First-principles data

LaPd5 (P6/mmm); DFT-r2SCAN; density of states within about 0.2 eV of the Fermi level 0.800 states/eV per atom
Ca1 Li4 Sn2 Zn1 (R-3m, #166); DFT-PBE; formation energy -0.36 eV/atom
La1 Pt3 Zn2 (Cmmm, #65), [010] axis strained uniaxially by -0.8%; DFT-PBE (remark: doubtful: the k-mesh, or the interpolation on it, may be too coarse); density of states within about 0.2 eV of the Fermi level 0.534 states/eV per atom
O4 Pb1 Ti1 (Cmmm, #65); GLLB-SC; calculated band gap 2.62 eV
ordered Mg0.875Zn0.125Se (Cmmm, #65); DFT-r2SCAN; volume 20.3 Å³/atom
O2 Sn1 Zn1 (C2/m, #12); DFT-r2SCAN; mean electron effective mass 0.20 m_e
MgZnGe2O4 (Pm); DFT-PBE; formation energy -1.53 eV/atom
Li2Nd3Fe6 (Im-3m); DFT-PBE; volume 17.2 Å³/atom